First-principles data

compound, case, theory, remark, shift of the electron barrier (positive if the effective work function rises) [eV]
O interstitial in an electrode/dielectric/electrode stack of (001)-oriented monoclinic HfO2 between TiN(111), "0.9 Å from the electrode's outer plane at interface 1, 6.3×10¹³ per cm²", DFT (PBEsol), one site in one model; the oxide holds a little charge at the Fermi level; only its sign was checked against measurements, 0.04